Computed values

Ru (0001), bare, reaction [C2H5S2]* + Ru(tmm)(CO)3 → [C2H5S2]Ru(tmm)(CO)2* + CO (Ru(tmm)(CO)3 = tricarbonyl(trimethylenemethane)ruthenium) at a full inhibitor layer of 1,2-ethanedithiol (bound by ethanedithiol → C2H5S2* + ½ H2; 3.2 per nm²), 1.57 nm² cell / optB88-vdW//r2SCAN+rVV10 (remark: not checked against measurements; a spectator ligand has slipped on or left its metal) / ΔE$_{r}$ for forming the adsorbed products from the non-interacting reactants: -0.91 eV
β-Si$_{3}$N$_{4}$(0001) with a mixed termination of Si-H at 6.0 nm⁻² and NH at 6.0 nm⁻², reaction N-H* + Ru(EtCp)2 → N-Ru(EtCp)* + EtCpH (Ru(EtCp)2 = bis(ethylcyclopentadienyl)ruthenium), 1.50 nm² cell / rev-vdW-DF2//r2SCAN+rVV10 (remark: not checked against measurements; the gaseous product is hardly bound there) / ΔE$_{r}$ for forming the adsorbed products from the non-interacting reactants: 1.93 eV
Si$_{0.5}$Ge$_{0.5}$(100) terminated with OH on the Si atom and H on the Ge atom of every dimer, on alternate sides of the row, reaction O-[C3H9Si]* + Hf(NMe2)4 → O-Hf(NMe2)3* + [C3H9Si]NMe2 (Hf(NMe2)4 = tetrakis(dimethylamido)hafnium) at a full inhibitor layer of (dimethylamino)trimethylsilane (bound by SiMe3(NMe2) + H* → SiC3H9* + C2H7N; 3.3 per nm²), less one molecule per cell,, 1.22 nm² cell / ωB97M-V//r2SCAN+rVV10 (remark: not checked against measurements; one random arrangement of the alloy) / ΔE$_{r}$ for forming the adsorbed products from the non-interacting reactants: 0.08 eV / overall reaction energy, separated reactants to separated products: -0.30 eV
non-crystalline RuO$_{2}$ skin on Ru(0001) carrying 3.8 OH groups per nm² (native oxide of ruthenium, modelled), reaction O-H* + HfCpCl3 → O-Hf(C5H5)Cl2* + HCl (HfCpCl3 = trichloro(cyclopentadienyl)hafnium), 1.57 nm² cell / optB88-vdW//r2SCAN+rVV10 (remark: not checked against measurements; its electronic state is in doubt; one patch of a glass that a learned potential made; other bonds change too) / overall reaction energy, separated reactants to separated products: -0.37 eV
Co (0001), bare, reaction RuCpEt(CO)2 → Ru(C5H5)Et(CO)* + CO* (RuCpEt(CO)2 = dicarbonyl(cyclopentadienyl)(ethyl)ruthenium), 0.84 nm² cell / optB88-vdW//r2SCAN+rVV10 (remark: not checked against measurements) / annealed-surface reaction energy, separated reactants to adsorbed products: -2.48 eV
methylated amorphous SiO2 (a model of SiOCH), with 2.8 Si-CH3 and 1.4 OH per nm², reaction O-H* + Ir(MeCp)(chd) → O-Ir(MeCp)(chd·H)* (Ir(MeCp)(chd) = (1,3-cyclohexadiene)(methylcyclopentadienyl)iridium), 1.45 nm² cell / rev-vdW-DF2//r2SCAN+rVV10 (remark: not checked against measurements; one patch of a glass that a learned potential made; the slab may have a lower form) / ΔE$_{r}$ for forming the adsorbed products from the non-interacting reactants: -0.46 eV
hydroxylated rutile SnO$_{2}$(110) carrying 4.7 terminal OH per nm² and 4.7 bridging OH per nm², reaction O-[C3H9Si]* + Hf(NMe2)4 → O-Hf(NMe2)3* + [C3H9Si]NMe2 (Hf(NMe2)4 = tetrakis(dimethylamido)hafnium) at a full inhibitor layer of (dimethylamino)trimethylsilane (bound by SiMe3(NMe2) + H* → SiC3H9* + C2H7N; 2.3 per nm²), less one molecule per cell,, 1.29 nm² cell / HSE06-D3(BJ)//r2SCAN+rVV10 (remark: not checked against measurements; other bonds change too; sensitive to the slab's thickness) / ΔE$_{r}$ for forming the adsorbed products from the non-interacting reactants: -1.19 eV / overall reaction energy, separated reactants to separated products: -0.70 eV
amorphous MoO3 with 4.1 OH per nm² (a model of molybdenum's native oxide), reaction [C2H5O]* + Ru(tmm)(CO)3 → [C2H5O]Ru(tmm)(CO)2* + CO (Ru(tmm)(CO)3 = tricarbonyl(trimethylenemethane)ruthenium) at a full inhibitor layer of ethanol (bound by EtOH + OH* → C2H5O* + H2O; 3.4 per nm²), 1.46 nm² cell / r2SCAN+rVV10 (remark: not checked against measurements; one patch of a glass that a learned potential made) / overall reaction energy, separated reactants to separated products: 1.30 eV
bare TiN(100) surface, reaction [C6H5N]H* + WOCl4 → [C6H5N]WOCl3* + HCl at a full inhibitor layer of aniline (bound by aniline → C6H6N* + ½ H2; 4.5 per nm²), less one molecule per cell,, 1.78 nm² cell / rev-vdW-DF2//r2SCAN+rVV10 (remark: not checked against measurements) / overall reaction energy, separated reactants to separated products: -2.18 eV
bare Cu(111), reaction HfCl4 → HfCl3* + Cl* at a full inhibitor layer of CF3C2H4SH (bound by CF3C2H4SH → C3H4SF3* + ½ H2; 6.1 per nm²), less one molecule per cell,, 1.48 nm² cell / optB88-vdW//r2SCAN+rVV10 (remark: not checked against measurements; the inhibitors move aside, over an unknown barrier; the reference layer relaxed to a lower form) / ΔE$_{r}$ for forming the adsorbed products from the non-interacting reactants: 1.08 eV
amorphous WO3 with 4.1 OH per nm² (a model of tungsten's native oxide), carrying the product of O-H* + Ru(acac)3 → O-Ru(acac)2* + Hacac, reaction Ru(acac)2* + H2 → RuH(acac)* + Hacac, 1.46 nm² cell / r2SCAN+rVV10 (remark: not checked against measurements; one patch of a glass that a learned potential made; the precursor's own reaction is doubtful) / ΔE$_{r}$ for forming the adsorbed products from the non-interacting reactants: 0.68 eV / overall reaction energy, separated reactants to separated products: 1.37 eV / desorption energy of the gaseous by-product: 0.69 eV
Cu2O(100) with 5.6 bridging OH per nm² (a model of copper's native oxide), carrying the product of O-H* + Mo(NMe2)4 → O-Mo(NMe2)3* + HNMe2, reaction Mo(NMe2)3* + H2 → MoH(NMe2)2* + HNMe2, 1.43 nm² cell / r2SCAN+rVV10 (remark: not checked against measurements) / ΔE$_{r}$ for forming the adsorbed products from the non-interacting reactants: -0.10 eV
hydroxylated m-HfO$_{2}$(-111) (2.3 terminal OH/nm², 2.3 bridging OH/nm²), reaction C3H9OSi* + H* → C3H10OSi at a full inhibitor layer of (dimethylamino)trimethylsilane (bound by SiMe3(NMe2) + H* → SiC3H9* + C2H7N; 3.1 per nm²), 1.31 nm² cell / r2SCAN+rVV10 (remark: this method missed its lab check on layers' densities and losses) / energy change of reaction, with the products still adsorbed: 0.65 eV / reaction energy to the separated products: 1.95 eV / desorption energy of the gaseous by-product: 1.30 eV
bare cubic-phase TaN(100) with a distortion, reaction butanal → C4H7O* + H* (by C-H scission, with the H going to the surface's N), 1.54 nm² cell / optB88-vdW//r2SCAN+rVV10 (remark: not checked against measurements; its electronic state is in doubt; the ideal slab's distortion is peculiar to this cell) / ΔE$_{r}$ for forming the adsorbed products from the non-interacting reactants: -1.54 eV
bare W(110), reaction Mo(cht)(CO)3 → Mo(cht)(CO)2* + CO* (Mo(cht)(CO)3 = tricarbonyl(cycloheptatriene)molybdenum) at a full inhibitor layer of ethanol (bound by EtOH → C2H5O* + ½ H2; 6.7 per nm²), 1.48 nm² cell / rev-vdW-DF2//r2SCAN+rVV10 (remark: not checked against measurements; a spectator ligand has slipped on or left its metal; other bonds change too; the inhibitors move aside, over an unknown barrier) / ΔE$_{r}$ for forming the adsorbed products from the non-interacting reactants: 1.03 eV
Pt (111), bare, reaction Ru(acac)2(CO)2 → C12H13O6Ru* + H* (by C-H scission; Ru(acac)2(CO)2 = bis(acetylacetonato)dicarbonylruthenium), 1.67 nm² cell / rev-vdW-DF2//r2SCAN+rVV10 (remark: not checked against measurements; its electronic state is in doubt) / ΔE$_{r}$ for forming the adsorbed products from the non-interacting reactants: -2.48 eV